Simulation summary

[MACE-MPA-0+D3(BJ) (machine-learned potential)] ordered Cd0.75Hg0.25Te in Amm2, no. 38: energy of mixing ΔE_mix (reference states: CdTe and HgTe, both in space group P42/mnm) = 0.165 meV per atom